Calculated properties

| compound | symmetry | case | experiment | theory | remark | result |
|---|---|---|---|---|---|---|
| Mg2 O2 P1 Sc1 | I4/mmm | at 4 GPa | - | r²SCAN+rVV10 | - | near-Fermi-level density of states (DOS, window half-width ≈ 0.2 eV) 0.014 states/eV per atom |
| Ge2 Pb2 Se3 Te1 | Pm | - | - | GLLB-SC | - | direction-averaged hole mass mh (harmonic mean) 0.257 m0 |
| HfZrTiN3 | P3m1 | +1.5% biaxial strain in the (0001) plane | - | DFT (PBEsol) | - | elastic strain energy 6.926 meV/atom; avg. in-plane stress (+ = tension) 6.847 GPa |
| Co4 Nb1 Ti1 | F4̄3m | - | - | r2SCAN meta-GGA | doubtful | cell volume per atom 12.6 Å³/atom |
| I2 Mo1 P2 W1 | Pmc2₁ | -1% uniaxial strain along [001] | - | DFT-LDA | - | calculated E_gap 0.00 eV |
| Ag1 Cr1 F6 Fe1 | P4₂nm | - | - | r2SCAN meta-GGA | - | maximum local spin moment 3.710 Bohr magnetons |
| Fe1 P1 Se3 | R3̄ | at 3 GPa | - | PBE+D3(BJ) | doubtful | volume change -6.394 % |
| Bi1 Fe1 La1 O6 Sc1 | R3 | +1.5% uniaxial strain along [0001] | - | DFT (PBE) | not the ground state | magnetic moment per atom 0.50 Bohr magnetons per atom |
| Nb2MnRu5C2 | P4/mbm | - | - | DFT (PBE) | - | magnetic moment per atom 0.00 Bohr magnetons per atom |
| magnesium orthogermanate | P3̄m1 | - | Mg2GeO4 (olivine structure, Pnma): longitudinal speed of sound 7.4 km/s (polycrystal, bulk density 3.97 g/cm3), transverse speed of sound 4.22 km/s (polycrystal, bulk density 3.97 g/cm3) | MACE-MPA-0 (machine-learned potential) | - | c44 57.27 GPa; ν_VRH 0.275; isotropic aggregate VP 6.908 km/s; transverse wave speed cT in a polycrystalline solid 3.847 km/s; Debye temperature from elastic wave velocities 566.9 K |
| Mo1 O4 Sn1 | Cmmm | - | - | DFT (PBE) | - | longest Sn–X distance (X = first-shell neighbor) 2.111 Å |
| ordered Hf₀.₂₅Ti₀.₇₅O₂ | Cm | +2.4% biaxial strain in the (010) plane | - | GFN1-xTB (tight binding) | doubtful | direction-averaged hole mass mh (harmonic mean) 3.355 m0 |